* Ti4CoPt3Si4 (Pm, #6): vdW-DF3-opt2 density of states within about 0.4 eV of the Fermi level 0.589 states/eV per atom
* ScPt7 (Fm-3m, #225), neutral point defect Va_Pt (next to 10 Pt and 2 Sc), 32-atom supercell: r2SCAN density of states within about 0.4 eV of the Fermi level 0.885 states/eV per atom
* Y2AlCo2Ir (C2/m, #12): WC density of states within about 0.4 eV of the Fermi level 1.049 states/eV per atom
* Ag15In4Sb (P4/mmm, #123), neutral point defect Va_Ag (site 4 of 6), 40-atom supercell: r²SCAN+D4 density of states within about 0.4 eV of the Fermi level 0.294 states/eV per atom
* CaMg3Al8 (P3m1): rSCAN density of states within about 0.4 eV of the Fermi level 0.409 states/eV per atom
* WAl5 (P6322, #182): v2-sregTM density of states within about 0.4 eV of the Fermi level 0.183 states/eV per atom
* Ca2Ru2O7 (I41/amd, #141), point defect Gd_Ca, 1 in every 8 substituted: r²SCAN-L density of states within about 0.4 eV of the Fermi level 0.368 states/eV per atom, spin polarisation near the Fermi level -6.81 %, net spin moment of the cell 14.78 μB, largest spin moment on one atom 6.727 μB
* A15 Ti3Pt: PBEsol density of states within about 0.4 eV of the Fermi level 1.202 states/eV per atom
* HfZr5NbN7 (R3m, #160), neutral point defect Hf_Zr (site 1 of 5), 42-atom supercell: TM density of states within about 0.4 eV of the Fermi level 0.334 states/eV per atom
* TiAl2 (I41/amd), Ge substituting for Al (next to 6 Al and 6 Ti), 1 in 16: PBEsol density of states within about 0.4 eV of the Fermi level 0.476 states/eV per atom
* PdPt3Ge2 (Pmc21, #26): SOGGA density of states within about 0.4 eV of the Fermi level 0.195 states/eV per atom
* Ru2IrCo2 (R3m): PBEsol density of states within about 0.4 eV of the Fermi level 1.333 states/eV per atom, spin polarisation near the Fermi level -6.26 %, largest spin moment on one atom 1.179 μB